DFT results

SiO2(101) (α-cristobalite, single SiOH: 4.9 nm⁻²), F atom (in F4H3N2W; bonded to W; accepting an H bond from O; one of 3 alike) of the adsorbed product of the step O-WF5* + N2H4 → O-WF4(NHNH2)* + HF (earlier: WF6 binds at O-H and loses F as HF), adsorption density 0.61 nm⁻² | r2SCAN ΔSCF on r2SCAN+rVV10 geometries (remark: not checked against measurements; the product may have lower forms) | F 1s binding energy minus that of F bonded to W in gaseous WF6 -2.49 eV | F 1s binding-energy shift excluding final-state relaxation, relative to F bound to W in gaseous WF6 -1.71 eV | final-state contribution to the F 1s core-level shift relative to F bonded to W in gas-phase WF6 -0.78 eV
hydroxylated monoclinic HfO2(-111), with 2.3 terminal OH and 2.3 bridging OH per nm², Si atom (in CH3Cl2Si; bonded to C and 2 Cl, and to O of the surface) of reacted SiMeCl3 (split into CH3Cl2Si (on Hf and O) and Cl (on Hf)), coverage 0.76 per nm² | r2SCAN ΔSCF on r2SCAN+rVV10 geometries (remark: its lab check passed, but had no case like this; other products may be lower) | BE(Si 2p3/2) relative to E_vac of the surface prior to adsorption (single-line experimental calibration) 107.52 eV